Calculated properties

| compound | space group | system | functional | BEEF-vdW formation energy [eV per atom] | BEEF-vdW ensemble spread in E_form [eV per atom] |
|---|---|---|---|---|---|
| ZnAg3Ca4 | Pmm2 | compare: elements | BEEF-vdW | -0.333 | 0.132 |